Computed values

Compound; Symmetry; System; Functional; Result
Pb4Te2SeS; P2/m; -; r2SCAN+rVV10; "effective hole mass mh parallel to [101] 0.14 m_e; b-axis hole effective mass 0.15 m_e; effective hole mass mh parallel to [10−1] 0.19 m_e"
Y3Rh2PtSn3; P-62m; -; r2SCAN; "main component Vzz of the EFG tensor at Y -2.57 ×10²¹ V/m²; EFG asymmetry parameter η at the Y site 0.99; main component Vzz of the EFG tensor at Rh 18.4 ×10²¹ V/m²; EFG asymmetry parameter η at the Rh site 0.00; main component Vzz of the EFG tensor at Sn -13.2 ×10²¹ V/m²; EFG asymmetry parameter η at the Sn site 0.01"
Ba3Pd4Zn2; C2/m; -; r2SCAN; "average Ba Bader charge 1.17 e; average Pd Bader charge -0.88 e; average Zn Bader charge 0.00 e"
Ca2PbBr6; C2/m; -; r2SCAN+rVV10; "nearest-neighbour Ca–Br distance 2.89 Å; nearest-neighbour Pb–Br distance 3.02 Å"
Zr4Ir7Ga6; Im-3m; 193Ir Mössbauer resonance; r2SCAN; average isomer shift relative to Ir metal 0.18 mm/s
Cu3TaTe3S; R3m; -; r2SCAN+rVV10; "density-of-states mass of conduction electrons 2.5 m_e; NC (300 K) 1e+20 cm^-3; E_CB2 − E_CB1 0.40 eV; effective mass of a hole (m*h) 0.44 m_e; valence-band density-of-states effective mass 0.43 m_e; valence-band effective DOS at room temperature 7.1e+18 cm^-3"
Sr3Fe2TiO9; P4/mmm; -; r2SCAN+U; "number of 3d electrons per iron atom in filled states 5.6; centroid of the occupied Fe 3d PDOS (EF = 0) -6.03 eV; number of 3d electrons per titanium atom in filled states 1.9; centroid of the occupied Ti 3d PDOS (EF = 0) -3.56 eV; number of 2p electrons per oxygen atom in filled states 5.1; centroid of the occupied O 2p PDOS (EF = 0) -2.52 eV"
Mg2Ir5AlP2; P4/mbm; -; r2SCAN; "interband imaginary permittivity ε″ at 3 eV 11; interband imaginary permittivity ε″ at 5 eV 8.7"
cubic antiperovskite Ba3AsN; -; -; r2SCAN + SOC; "energy separation between the VBM and the split-off band 0.094 eV; hole-band spin splitting 0.00 meV; VB spin-splitting coefficient α 0.00 eV Å; conduction-electron spin splitting 0.00 meV; spin-splitting strength α in the conduction band 0.00 eV Å"
TlPd(SO4)2; P-1; -; HSE06; computed band-gap energy 2.34 eV
CsNa2TlF6; R3; -; r2SCAN shifted to the HSE06 gap; "energy at which direct absorption first reaches 1 per micrometre 5.52 eV; computed energy difference ΔE (absorption onset minus band gap) 0.20 eV; energy at which direct absorption first reaches 10 per micrometre 6.11 eV; absorption coefficient at 589 nm from direct transitions 0.00 per μm; photovoltaic efficiency limit of a 0.5 μm film from direct optical transitions 0.0 %"
CsAuTe3; C2/c; -; r2SCAN+rVV10; formation enthalpy -0.49 eV atom⁻¹
SrAs2; P21/m; -; r2SCAN+rVV10; "avg. Bader vol. (Sr) 19.0 Å3; avg. Bader vol. (As) 28.7 Å3"
Mn2FeGa; Fm-3m; -; r2SCAN; D(EF) 0.56 per eV per atom
Na3DyTm2S6; C2/m; -; r2SCAN; valence-band separation Ev1 − Ev2 0.00 eV
PtZn2Ge; P63/mmc; -; r2SCAN; bulk modulus K 130 GPa